Simulation summary

1. freestanding ZrO<sub>2</sub> membrane with (001) faces and 6 cation layers, derived from the polar oIII polymorph (Pca2_1), polar axis c, 1×2 cell, with 2 × (OH⁻ added on the positive face and H⁺ added on the negative face), doped with 2 In for Zr and 1 O vacancy per 53 Å² cell, dopants in the outermost cation layer at the polarization's negative face: LDA on r2SCAN+rVV10 geometries (remark: not checked against measurements) solution energy per In from bixbyite-type (C-type) In<sub>2</sub>O<sub>3</sub>, precipitating monoclinic ZrO<sub>2</sub> -0.260 eV per In